{"formula": "interstitial O in amorphous In-Zn oxide (In:Zn = 5:1)", "case": "charge -1, with O bonded to In at 2.25 Å, In at 2.28 Å, In at 2.28 Å, In at 2.33 Å", "xc": "DFT-r2SCAN", "remark": "a learned potential made the glass; a lower form of another sort isn't counted", "net atomic charge of that O from Bader analysis [e]": -1.06}
{"formula": "O interstitial in amorphous In-Ga-O (In:Ga = 2:1)", "case": "net charge -1, bond distances: O-Ga 1.94 Å, O-In 2.36/2.45 Å", "xc": "DFT-r2SCAN", "remark": "a learned potential made the glass", "net atomic charge of that O from Bader analysis [e]": -0.92}